Calculated properties

## SnGeSi4 (P3m1, No. 156)
DFT (PBEsol) results
volume: 22.6 Å³ per atom

## CF2OS (P21/c, No. 14), -0.75% biaxial strain in the (010) plane
r²SCAN+D3(BJ) results
volume: 15.1 Å³ per atom

## HfMo2Se2Te4 (P3m1, No. 156)
r²SCAN+rVV10 results
volume: 26.3 Å³ per atom

## RbLi6VO6 (R-3m, No. 166)
PBE+U results
volume: 9.9 Å³ per atom

## SrCr4Se8 (R-3m, No. 166), spins alternating (10-10) planes
DFT (r2SCAN) results
volume: 25.1 Å³ per atom

## In4Al3Sb7 (R3m), +1.5% biaxial strain in the (0001) plane
MACE-MPA-0 (machine-learned potential) results
volume: 34.1 Å³ per atom

## ZrSnSSe3 (Cm, No. 8), +0.8% biaxial strain in the (100) plane
r²SCAN+D3(BJ) results
volume: 25.7 Å³ per atom

## B2 CoSi, +1% uniaxial strain along [111]
OFR2 results
volume: 10.5 Å³ per atom

## Na3Ba3P2Bi (P-62m, No. 189), at 3 GPa
DFT (PBEsol) results
volume: 27.6 Å³ per atom

## VRh8 (I4/mmm), at 9 GPa
HISS results
volume: 12.9 Å³ per atom

## MgPdAu6 (I4/mmm, No. 139), -0.8% biaxial strain in the (001) plane
EAM (force field) results
volume: 17.0 Å³ per atom

## SrLa2HfO6 (R-3, No. 148)
DFT (r2SCAN) results
volume: 15.8 Å³ per atom